First-principles data

Within PBE, BaSrTi2O6 (BST 50/50) (space group Fm-3m, no. 225) is found to have a volume of 12.6 Å3/atom. Al8Se5S3 (space group P3m1) was studied in r2SCAN+D3(BJ), where its cell parameter a equals 3.673 angstrom and its c-axis lattice parameter equals 32.46 angstrom.